Relaxed structures from a DFT study of the etch step (*Ge)(*GeF)GeF2 + HCl(g) → (*Ge)GeClF2 + *GeHF (HCl breaking the Ge-Ge chain bond; once the site has reacted with 1 F2) on Ge(110), with one F on each top Ge atom

They can include metastable forms, forms that only their symmetry keeps from distorting, and reference structures, such as a clean host or a free molecule. Many lattices were held, and may come from another functional. Learned potentials proposed many of the starting structures, and made any amorphous part.

A slab (1 Cl, 14 F, 60 Ge and 13 H atoms), relaxed in r2SCAN+rVV10 with the first 24 atoms held:
88
Lattice="11.9997 0 0 0 11.3135 0 0 0 27.5" pbc="T T F"
H 2 0.518 6
H 6 0.518 6
H 10 0.518 6
H 0 3.724 6
H 4 3.724 6
H 8 3.724 6
H 2 6.175 6
H 6 6.175 6
H 10 6.175 6
H 0 9.381 6
H 4 9.381 6
H 8 9.381 6
Ge 2 1.414 7.253
Ge 6 1.414 7.253
Ge 10 1.414 7.253
Ge 0 2.828 7.253
Ge 4 2.828 7.253
Ge 8 2.828 7.253
Ge 2 7.071 7.253
Ge 6 7.071 7.253
Ge 10 7.071 7.253
Ge 0 8.485 7.253
Ge 4 8.485 7.253
Ge 8 8.485 7.253
Ge 5.997 0.011 9.249
Ge 9.985 0.016 9.235
Ge 0.009 4.231 9.232
Ge 4.012 4.234 9.239
Ge 2.004 5.644 9.209
Ge 10.008 5.634 9.22
Ge 4.01 9.904 9.232
Ge 8 9.903 9.243
Ge 11.976 9.927 9.227
Ge 2.006 11.311 9.246
Ge 8.001 4.226 9.258
Ge 6.009 5.655 9.25
Ge 1.953 7.165 11.103
Ge 0.012 2.802 11.219
Ge 10.012 7.019 11.219
Ge 4.01 8.476 11.215
Ge 8.046 8.452 11.221
Ge 11.96 8.535 11.227
Ge 2.019 1.408 11.255
Ge 5.989 1.393 11.275
Ge 10.003 1.399 11.252
Ge 7.983 2.8 11.266
Ge 3.999 2.862 11.269
Ge 6.03 7.069 11.257
Ge 3.872 4.531 13.089
Ge 1.86 5.825 13.082
Ge 0.003 4.23 13.192
Ge 9.951 5.538 13.181
Ge 8.096 9.813 13.245
Ge 4.03 9.851 13.232
Ge 6.078 11.17 13.186
Ge 7.917 4.135 13.323
Ge 6.015 5.714 13.311
Ge 0.05 9.868 13.303
Ge 2.058 11.309 13.275
Ge 10.046 11.304 13.265
F 5.21 2.418 14.209
Ge 3.767 3.168 15.079
Ge 10.031 6.938 15.149
Ge 0.034 2.829 15.205
Ge 2.045 7.056 15.168
Ge 4.028 8.455 15.246
Ge 10.057 1.434 15.265
Ge 2.029 1.45 15.281
Ge 6.075 7.159 15.342
Ge 0.005 8.364 15.286
Ge 8.151 8.425 15.294
Ge 6.311 0.846 15.39
Ge 7.965 2.676 15.368
F 6.796 10.67 16.199
F 4.807 1.039 16.27
F 2.221 5.693 16.273
F 4.616 3.807 16.435
F 10.007 5.831 16.5
F 10.217 0.329 16.6
F 0.055 3.873 16.6
F 3.877 9.544 16.597
F 2.014 0.479 16.712
F 7.85 3.847 16.657
F 11.99 9.399 16.68
F 6.06 6.154 16.761
F 8.674 9.159 16.785
Cl 7.488 1.378 18.45
H 7.35 2.652 18.522

A slab (1 Cl, 14 F, 60 Ge and 13 H atoms), relaxed in r2SCAN+rVV10 with the first 24 atoms held:
88
Lattice="11.9997 0 0 0 11.3135 0 0 0 27.5" pbc="T T F"
H 2 0.518 6
H 6 0.518 6
H 10 0.518 6
H 0 3.724 6
H 4 3.724 6
H 8 3.724 6
H 2 6.175 6
H 6 6.175 6
H 10 6.175 6
H 0 9.381 6
H 4 9.381 6
H 8 9.381 6
Ge 2 1.414 7.253
Ge 6 1.414 7.253
Ge 10 1.414 7.253
Ge 0 2.828 7.253
Ge 4 2.828 7.253
Ge 8 2.828 7.253
Ge 2 7.071 7.253
Ge 6 7.071 7.253
Ge 10 7.071 7.253
Ge 0 8.485 7.253
Ge 4 8.485 7.253
Ge 8 8.485 7.253
Ge 2.003 0.01 9.243
Ge 9.989 0.009 9.233
Ge 0.006 4.228 9.236
Ge 8.001 4.236 9.241
Ge 2.007 5.642 9.216
Ge 5.999 5.648 9.228
Ge 10.013 5.647 9.24
Ge 3.999 9.914 9.239
Ge 7.997 9.914 9.222
Ge 11.991 9.927 9.216
Ge 5.995 0.017 9.285
Ge 4.013 4.223 9.252
Ge 1.965 7.126 11.143
Ge 9.99 1.388 11.25
Ge 8.004 2.822 11.243
Ge 11.992 2.794 11.22
Ge 5.992 7.094 11.191
Ge 10.028 7.066 11.233
Ge 8.024 8.448 11.16
Ge 3.99 8.497 11.23
Ge 11.984 8.54 11.209
Ge 2.014 1.405 11.262
Ge 6.004 1.411 11.349
Ge 3.998 2.836 11.284
Ge 1.884 5.7 13.081
Ge 11.949 4.226 13.18
Ge 7.953 4.28 13.184
Ge 3.933 4.419 13.156
Ge 5.995 5.733 13.2
Ge 9.986 5.659 13.242
Ge 8.087 9.752 13.194
Ge 0.051 9.937 13.229
Ge 2.064 0.012 13.288
Ge 3.999 9.8 13.313
Ge 6.084 11.124 13.265
Ge 9.992 11.29 13.262
F 5.435 2.341 14.853
Ge 1.961 6.989 15.113
Ge 9.873 1.457 15.228
Ge 11.906 2.826 15.179
Ge 3.794 3.082 15.186
Ge 8.115 8.381 15.229
Ge 0.055 8.489 15.188
Ge 1.924 1.474 15.275
Ge 6.064 7.06 15.273
Ge 10.121 7.068 15.266
Ge 3.959 8.306 15.313
Ge 8.201 3.256 15.374
Ge 5.929 0.191 15.707
F 9.405 4.443 15.914
F 4.227 0.413 16.054
F 5.918 9.766 16.09
F 1.978 5.716 16.32
H 7.105 3.419 16.403
F 6.219 5.827 16.508
F 8.432 9.563 16.481
F 11.997 3.818 16.604
F 0.078 9.555 16.559
F 10.028 0.487 16.662
F 1.747 0.566 16.737
F 4.215 3.813 16.685
F 3.496 9.153 16.762
F 10.384 6.479 16.883
Cl 6.902 0.911 17.439

A slab (1 Cl, 14 F, 60 Ge and 13 H atoms), relaxed in r2SCAN+rVV10 with the first 24 atoms held:
88
Lattice="11.9997 0 0 0 11.3135 0 0 0 27.5" pbc="T T F"
H 2 0.518 6
H 6 0.518 6
H 10 0.518 6
H 0 3.724 6
H 4 3.724 6
H 8 3.724 6
H 2 6.175 6
H 6 6.175 6
H 10 6.175 6
H 0 9.381 6
H 4 9.381 6
H 8 9.381 6
Ge 2 1.414 7.253
Ge 6 1.414 7.253
Ge 10 1.414 7.253
Ge 0 2.828 7.253
Ge 4 2.828 7.253
Ge 8 2.828 7.253
Ge 2 7.071 7.253
Ge 6 7.071 7.253
Ge 10 7.071 7.253
Ge 0 8.485 7.253
Ge 4 8.485 7.253
Ge 8 8.485 7.253
Ge 9.998 0.003 9.238
Ge 0.005 4.239 9.24
Ge 7.999 4.249 9.232
Ge 4.001 4.253 9.226
Ge 6.003 5.662 9.24
Ge 10.006 5.652 9.229
Ge 3.999 9.89 9.24
Ge 11.996 9.905 9.227
Ge 2.004 11.309 9.239
Ge 6 11.3 9.227
Ge 1.995 5.664 9.253
Ge 8.007 9.893 9.253
Ge 2.01 1.413 11.234
Ge 6.003 1.406 11.21
Ge 9.991 1.418 11.234
Ge 0.009 2.818 11.236
Ge 4.003 2.829 11.205
Ge 7.994 2.824 11.216
Ge 10.01 7.049 11.228
Ge 6.018 7.075 11.241
Ge 3.998 8.468 11.234
Ge 11.99 8.507 11.224
Ge 1.978 7.083 11.26
Ge 8.024 8.48 11.264
Ge 3.998 4.317 13.133
Ge 2.03 0.01 13.243
Ge 7.98 4.193 13.235
Ge 10.011 5.58 13.193
Ge 6.027 5.671 13.249
Ge 3.994 9.869 13.237
Ge 11.98 9.967 13.193
Ge 5.994 11.266 13.168
Ge 9.961 0.036 13.252
Ge 0.033 4.203 13.253
Ge 1.978 5.703 13.295
Ge 8.011 9.853 13.309
Ge 10.051 7.015 15.146
Ge 11.958 8.519 15.133
Ge 6.337 1.042 15.336
Ge 2.056 1.375 15.291
Ge 10.002 1.457 15.266
Ge 0.043 2.771 15.262
Ge 7.989 2.855 15.305
Ge 3.691 3.208 15.275
Ge 5.997 7.072 15.274
Ge 1.953 7.182 15.307
Ge 8.06 8.36 15.324
Ge 4.017 8.466 15.253
F 7.227 11.004 16.016
F 5.24 3.361 16.084
F 2.832 4.453 16.138
F 4.849 0.848 16.227
F 7.978 4.113 16.497
F 10.191 5.966 16.527
F 11.885 9.582 16.512
F 10.021 0.345 16.613
F 4.123 9.513 16.639
F 2.047 0.305 16.652
F 0.024 3.815 16.65
F 5.856 6.044 16.669
F 1.677 6.524 16.889
F 8.336 8.999 16.921
H 8.163 0.459 18.108
Cl 7.651 1.615 18.345

A slab (1 Cl, 14 F, 60 Ge and 13 H atoms), relaxed in r2SCAN+rVV10 with the first 24 atoms held:
88
Lattice="11.9997 0 0 0 11.3135 0 0 0 27.5" pbc="T T F"
H 2 0.518 6
H 6 0.518 6
H 10 0.518 6
H 0 3.724 6
H 4 3.724 6
H 8 3.724 6
H 2 6.175 6
H 6 6.175 6
H 10 6.175 6
H 0 9.381 6
H 4 9.381 6
H 8 9.381 6
Ge 2 1.414 7.253
Ge 6 1.414 7.253
Ge 10 1.414 7.253
Ge 0 2.828 7.253
Ge 4 2.828 7.253
Ge 8 2.828 7.253
Ge 2 7.071 7.253
Ge 6 7.071 7.253
Ge 10 7.071 7.253
Ge 0 8.485 7.253
Ge 4 8.485 7.253
Ge 8 8.485 7.253
Ge 9.984 0.014 9.234
Ge 0.007 4.228 9.233
Ge 4.008 4.233 9.244
Ge 2 5.644 9.21
Ge 10.008 5.632 9.218
Ge 6.005 5.654 9.248
Ge 4.009 9.905 9.229
Ge 7.998 9.903 9.247
Ge 11.976 9.928 9.225
Ge 2.005 11.312 9.246
Ge 5.996 0.013 9.251
Ge 7.998 4.228 9.253
Ge 1.948 7.164 11.107
Ge 0.01 2.8 11.222
Ge 10.008 7.021 11.213
Ge 6.025 7.071 11.25
Ge 4.006 8.478 11.211
Ge 8.043 8.455 11.229
Ge 11.953 8.536 11.224
Ge 2.019 1.411 11.253
Ge 5.991 1.389 11.281
Ge 10.003 1.395 11.253
Ge 7.985 2.798 11.253
Ge 4.001 2.861 11.278
Ge 3.872 4.528 13.102
Ge 1.858 5.823 13.087
Ge 0.003 4.224 13.2
Ge 9.954 5.538 13.17
Ge 4.033 9.859 13.223
Ge 6.087 11.171 13.201
Ge 7.922 4.138 13.298
Ge 6.016 5.707 13.294
Ge 8.099 9.803 13.268
Ge 0.046 9.877 13.295
Ge 2.058 11.308 13.266
Ge 10.038 11.31 13.275
F 5.168 2.39 14.206
Ge 3.756 3.168 15.104
Ge 10.048 6.932 15.139
Ge 0.034 2.817 15.217
Ge 2.046 7.06 15.171
Ge 4.031 8.453 15.222
Ge 2.027 1.434 15.28
Ge 10.033 1.452 15.273
Ge 6.067 7.145 15.319
Ge 0.006 8.374 15.271
Ge 8.15 8.394 15.316
Ge 6.325 0.877 15.395
Ge 7.956 2.723 15.353
F 6.952 10.772 16.224
F 4.821 0.998 16.283
F 2.238 5.701 16.278
F 4.646 3.762 16.455
F 10.096 5.826 16.488
F 10.154 0.344 16.611
F 0.092 3.847 16.622
F 7.851 3.96 16.581
F 3.912 9.539 16.579
F 2.016 0.453 16.705
F 5.999 6.144 16.74
F 11.966 9.413 16.663
F 8.623 9.063 16.851
Cl 7.418 1.585 18.448
H 7.235 2.856 18.479

A slab (1 Cl, 14 F, 60 Ge and 13 H atoms), relaxed in r2SCAN+rVV10 with the first 24 atoms held:
88
Lattice="11.9997 0 0 0 11.3135 0 0 0 27.5" pbc="T T F"
H 2 0.518 6
H 6 0.518 6
H 10 0.518 6
H 0 3.724 6
H 4 3.724 6
H 8 3.724 6
H 2 6.175 6
H 6 6.175 6
H 10 6.175 6
H 0 9.381 6
H 4 9.381 6
H 8 9.381 6
Ge 2 1.414 7.253
Ge 6 1.414 7.253
Ge 10 1.414 7.253
Ge 0 2.828 7.253
Ge 4 2.828 7.253
Ge 8 2.828 7.253
Ge 2 7.071 7.253
Ge 6 7.071 7.253
Ge 10 7.071 7.253
Ge 0 8.485 7.253
Ge 4 8.485 7.253
Ge 8 8.485 7.253
Ge 2.004 0 9.236
Ge 9.987 0.014 9.238
Ge 4.012 4.245 9.229
Ge 11.991 4.226 9.234
Ge 1.988 5.631 9.205
Ge 6.016 5.648 9.229
Ge 4.006 9.911 9.223
Ge 8.001 9.906 9.242
Ge 11.985 9.923 9.216
Ge 6.003 0.016 9.277
Ge 8 4.221 9.261
Ge 9.999 5.654 9.251
Ge 1.954 7.104 11.131
Ge 2.025 1.412 11.235
Ge 0.002 2.799 11.223
Ge 4 2.85 11.235
Ge 6.026 7.074 11.206
Ge 3.991 8.429 11.153
Ge 8.026 8.486 11.233
Ge 11.978 8.528 11.203
Ge 5.992 1.419 11.326
Ge 9.991 1.402 11.253
Ge 8.002 2.828 11.293
Ge 10.015 7.06 11.262
Ge 3.951 4.416 13.111
Ge 1.918 5.718 13.103
Ge 0.003 4.227 13.192
Ge 6.022 5.715 13.228
Ge 3.965 9.715 13.197
Ge 0.021 9.966 13.189
Ge 5.946 11.118 13.219
Ge 2.077 11.285 13.218
Ge 9.987 0.029 13.279
Ge 7.977 4.238 13.291
Ge 10.011 5.631 13.269
Ge 8.047 9.829 13.284
F 5.604 2.487 14.863
Ge 3.898 3.08 15.125
Ge 1.956 7.038 15.131
Ge 0.059 8.536 15.139
Ge 2.082 1.417 15.208
Ge 0.088 2.807 15.174
Ge 3.976 8.324 15.244
Ge 10.053 1.473 15.274
Ge 6.086 7.076 15.285
Ge 10.151 7.082 15.255
Ge 8.138 8.4 15.305
Ge 8.372 3.222 15.499
Ge 5.945 0.246 15.646
F 7.606 0.693 15.97
F 9.496 4.516 15.968
F 6.076 9.855 16.112
F 1.906 5.868 16.423
F 4.121 4.02 16.549
F 6.225 5.854 16.532
F 3.565 9.474 16.499
F 0.119 9.589 16.52
H 7.332 3.273 16.603
F 0.197 3.775 16.614
F 10.235 0.447 16.661
F 1.973 0.482 16.663
F 8.512 9.37 16.7
F 10.507 6.546 16.873
Cl 4.893 0.994 17.328

A slab (1 Cl, 14 F, 60 Ge and 13 H atoms), relaxed in r2SCAN+rVV10 with the first 24 atoms held:
88
Lattice="11.9997 0 0 0 11.3135 0 0 0 27.5" pbc="T T F"
H 2 0.518 6
H 6 0.518 6
H 10 0.518 6
H 0 3.724 6
H 4 3.724 6
H 8 3.724 6
H 2 6.175 6
H 6 6.175 6
H 10 6.175 6
H 0 9.381 6
H 4 9.381 6
H 8 9.381 6
Ge 2 1.414 7.253
Ge 6 1.414 7.253
Ge 10 1.414 7.253
Ge 0 2.828 7.253
Ge 4 2.828 7.253
Ge 8 2.828 7.253
Ge 2 7.071 7.253
Ge 6 7.071 7.253
Ge 10 7.071 7.253
Ge 0 8.485 7.253
Ge 4 8.485 7.253
Ge 8 8.485 7.253
Ge 2.014 0.006 9.24
Ge 0.005 4.23 9.233
Ge 4.004 4.233 9.241
Ge 7.987 4.241 9.23
Ge 10.004 5.642 9.218
Ge 2 5.653 9.243
Ge 5.993 5.658 9.235
Ge 0.012 9.922 9.212
Ge 7.996 9.909 9.232
Ge 9.997 11.31 9.229
Ge 6.001 0.011 9.281
Ge 4.003 9.9 9.251
Ge 9.977 1.402 11.225
Ge 0.001 2.784 11.208
Ge 4 2.815 11.241
Ge 8.005 2.847 11.236
Ge 1.983 7.074 11.238
Ge 5.988 7.086 11.218
Ge 10.029 7.116 11.154
Ge 0.014 8.529 11.197
Ge 8.002 8.476 11.206
Ge 2.014 1.389 11.261
Ge 6.009 1.415 11.335
Ge 3.981 8.484 11.253
Ge 8.078 4.361 13.145
Ge 10.077 5.711 13.113
Ge 9.953 0.001 13.233
Ge -0.001 4.223 13.162
Ge 4.037 4.284 13.178
Ge 1.982 5.634 13.223
Ge 6.031 5.703 13.221
Ge 11.978 9.956 13.185
Ge 3.954 9.787 13.336
Ge 8.03 9.778 13.271
Ge 6.007 11.159 13.289
Ge 2.025 11.31 13.288
H 6.709 2.248 14.88
Ge 8.043 2.962 15.106
Ge 10.051 7.029 15.142
Ge 11.958 8.514 15.125
Ge 9.945 1.464 15.2
Ge 11.941 2.821 15.153
Ge 1.847 7.035 15.233
Ge 1.926 1.44 15.286
Ge 3.656 3.183 15.329
Ge 5.959 7.02 15.301
Ge 8.034 8.323 15.284
Ge 3.887 8.31 15.357
Ge 5.912 0.234 15.757
F 5.953 9.797 16.044
F 4.21 0.421 16.1
F 5.105 2.896 16.25
F 3.058 4.569 16.195
F 10.133 5.873 16.441
F 7.958 3.954 16.519
F 11.955 9.576 16.502
F 10.007 0.465 16.618
F 11.98 3.834 16.565
F 5.9 5.815 16.555
F 8.427 9.367 16.627
F 1.691 0.514 16.728
F 1.385 6.323 16.75
F 3.551 9.194 16.816
Cl 7.023 0.891 17.424

A slab (1 Cl, 14 F, 60 Ge and 13 H atoms), relaxed in r2SCAN+rVV10 with the first 24 atoms held:
88
Lattice="11.9997 0 0 0 11.3135 0 0 0 27.5" pbc="T T F"
H 2 0.518 6
H 6 0.518 6
H 10 0.518 6
H 0 3.724 6
H 4 3.724 6
H 8 3.724 6
H 2 6.175 6
H 6 6.175 6
H 10 6.175 6
H 0 9.381 6
H 4 9.381 6
H 8 9.381 6
Ge 2 1.414 7.253
Ge 6 1.414 7.253
Ge 10 1.414 7.253
Ge 0 2.828 7.253
Ge 4 2.828 7.253
Ge 8 2.828 7.253
Ge 2 7.071 7.253
Ge 6 7.071 7.253
Ge 10 7.071 7.253
Ge 0 8.485 7.253
Ge 4 8.485 7.253
Ge 8 8.485 7.253
Ge 2.004 0.008 9.244
Ge 9.99 0.007 9.231
Ge 0.004 4.225 9.237
Ge 4.011 4.228 9.248
Ge 8.001 4.236 9.242
Ge 2.002 5.64 9.214
Ge 6.001 5.648 9.228
Ge 10.012 5.646 9.24
Ge 4.001 9.912 9.241
Ge 7.997 9.91 9.228
Ge 11.992 9.923 9.219
Ge 5.996 0.017 9.281
Ge 1.966 7.118 11.145
Ge 9.992 1.392 11.242
Ge 8.006 2.826 11.246
Ge 11.996 2.796 11.229
Ge 5.995 7.092 11.192
Ge 10.026 7.061 11.235
Ge 3.989 8.491 11.231
Ge 8.026 8.451 11.18
Ge 11.984 8.533 11.212
Ge 2.017 1.405 11.259
Ge 6.006 1.415 11.336
Ge 3.999 2.838 11.277
Ge 1.894 5.698 13.093
Ge 11.958 4.223 13.199
Ge 7.959 4.277 13.196
Ge 3.938 4.405 13.164
Ge 5.997 5.726 13.201
Ge 9.994 5.655 13.247
Ge 8.079 9.76 13.22
Ge 0.045 9.939 13.224
Ge 9.991 11.29 13.247
Ge 2.069 0 13.273
Ge 4.009 9.799 13.31
Ge 6.08 11.145 13.26
F 5.465 2.385 14.967
Ge 1.96 7.009 15.116
Ge 9.901 1.436 15.222
Ge 11.933 2.81 15.195
Ge 3.788 3.084 15.208
Ge 0.051 8.497 15.183
Ge 1.943 1.446 15.265
Ge 6.063 7.055 15.271
Ge 10.119 7.075 15.259
Ge 3.969 8.311 15.314
Ge 8.108 8.384 15.262
Ge 8.253 3.254 15.385
Ge 5.929 0.233 15.696
F 9.524 4.406 15.861
F 5.944 9.797 16.046
F 4.239 0.429 16.101
F 1.942 5.764 16.346
H 7.211 3.48 16.46
F 6.209 5.821 16.506
F 10.03 0.431 16.634
F 0.066 3.764 16.642
F 8.429 9.493 16.571
F 0.072 9.553 16.562
F 1.751 0.531 16.721
F 4.121 3.875 16.698
F 3.536 9.153 16.776
F 10.381 6.482 16.876
Cl 6.955 0.913 17.414
